the first transition state for W-O bond cleavage by F⁻ in the WO3 cluster model WO2(OH)-OWO2OH in water (2 further explicit waters, etchant at 1 mol/L, a path on which the metal first binds the new group; at this point: W-F forms) was studied in ωB97M-V/SMD//B3LYP-D4, where its Wiberg bond index (WBI) for the W-O bond to the departing group equals 0.94, its intrinsic atomic orbital partial charge on the central tungsten atom equals 2.11 e, its IAO charge on the leaving O equals -0.82 e and its forming-bond W–F Wiberg index equals 0.06.